DFT results

## Ca3S2Se(11-20) (P-6m2), film thickness 4.0 Å
DFT (LDA) results
ionisation energy: 5.48 eV

## MoS3SeW (Pm), freestanding sheet, number of layers: 2
HSE06@PBE results
remark: doubtful
ionisation energy: 5.73 eV